We ran ωB97M-V//r2SCAN+rVV10 on GeH$_4$ on freestanding 1L-WS$_2$ (adsorbed without dissociation, 0.72/nm²) (remark: not checked against measurements) and found that its E$_{ads}$ (negative for stable adsorption) is -0.23 eV. When hcp Ru (10$\bar{1}$1)[1$\bar{2}$10] symmetric tilt grain boundary containing Y (area per solute atom of 0.66 nm²) is calculated with DFT-PBEsol (remark: only its sign in r2SCAN was checked against measurements), the Δ(2γ_int) per solute atom in the Rice-Wang model, solute at its most stable site on either fracture surface (negative = embrittling) is -2.93 eV. When the $\mathrm{V_{O}}$–$\mathrm{F_{O}}$ pair in low quartz (SiO$_2$) (total spin moment of 0 μB in the +3 charge state and 1 μB in the +2 charge state, with a metastable structure in the +3 charge state) is calculated with DD-r2SCAN (remark: one charge is never the lowest (negative U); the pair isn't bound at some charges; an unsure charge correction), the ΔQ (+3/+2) is 5.69 amu^½ Å and the largest atomic displacement between the +3 and +2 charge states is 0.82 Å. We ran r2SCAN+rVV10 on rescaled rev-vdW-DF2 geometries on atomic B on the Al/Ru-terminated RuAl(110) surface (1.3 B atoms/nm², most stable site) (remark: the same calculation in rev-vdW-DF2 missed its lab check on pure metals; the slab may have a lower magnetic state) and found that its B chemisorption energy (gas ref. BH$_3$ − 3/2 H$_2$, exothermic negative) is -1.35 eV. When the reaction H$_2$* → 2 H* on Si-terminated TaSi$_2$(10$\bar{1}$2) precovered with 5.2 Cl per nm² (1.53 nm² surface supercell) is calculated with rev-vdW-DF2 (remark: this method missed its lab check on clean surfaces' barriers; the clean surface's value is doubtful; it binds differently on the clean surface), the ΔΔE_TS (covered − clean, each vs. gas phase) is -0.33 eV. When Li in an interstitial site at the intrinsic (111) stacking fault in ZnS (space group F$\bar{4}$3m, #216) (defect charge of +1) is calculated with HSE06 on r2SCAN geometries (remark: not checked against measurements), the minimum segregation energy over sites in the planar fault, for the side of the polar fault on which the defect has the lower energy, negative if bound to the fault is 0.062 eV and the minimum segregation energy over sites near the planar fault, for the side of the polar fault on which the defect has the lower energy, negative if bound to the fault is 0.017 eV. When the gas-phase abstraction Ti(CH3CH(CH3)O)4 + CH3 → Ti(CH3CH(CH3)O)3(CH3C(CH3)O) + CH4 is calculated with ωB97M-V//ωB97X-D3(BJ) (remark: this method missed its lab check on activation energies), the H(TS) − H(separated reactants) at 298 K on the doublet (S = 1/2) surface is 26.8 kJ/mol. When the reaction Rh(hfac)(CO)2* → Rh(CO)2* + hfac* on Rh(211) precovered with 1.1 hfac per nm² (1.78 nm² cell, hfac: hexafluoroacetylacetonate) is calculated with optB88-vdW//rev-vdW-DF2 (remark: the same calculation in rev-vdW-DF2 missed its lab check on clean surfaces' barriers; DFT didn't follow the whole path; it binds differently on the clean surface; the clean surface's value is doubtful), the ΔΔE_TS (covered − clean, each vs. gas phase) is 1.42 eV. We ran PBE0-D3(BJ) on the gas-phase reaction Ga(Me-amd) + H2O → Ga(OH) + HMe-amd (Me-amd: N,N'-dimethylacetamidinato) (remark: not checked against measurements) and found that its ΔS(298 K, 1 bar) for the reaction is 13 J/(mol K). We ran TASK on C_i near the interface of nitrided SiO$_2$ with polar-face 4H-SiC (0.6 Å into the amorphous SiO2 from interface 2, the C face, (000-1), of 4H-SiC against nitrided SiO2, bonded to 2 C at charge +2, bonded to 1 C + 3 Si at charge -2) (remark: one site in one model; one charge is only metastable; includes a wider rearrangement of the stack; its rebonding leaves an atom further out short of a bond; the defect moves or rebonds away from this site; not converged with the cell's size; its depth differs with its charge; the same calculation in HSE06 missed its lab check) and found that its (0/-1) charge transition level above the VBM of 4H-SiC is 4.04 eV. When a Ga atom (bonded to 4 O at 1.86 to 1.88 Å) in amorphous oxide with a metal composition of In:Ga:Zn = 2:1:3 (defect-free, melt-quenched sample 6) is calculated with r2SCAN with semicore states (remark: such values missed their lab check; a learned potential made the glass), the ⁷¹Ga C_Q is 11.2 MHz. When the point defect $\mathrm{Ar_{i}}$ in α-MoO$_3$ is calculated with DFT-HSE06 (remark: a lower state may be missing; the carriers may be the host's own; a further charge may be stable; this method missed its lab check), the most positive stable charge state is 2 e.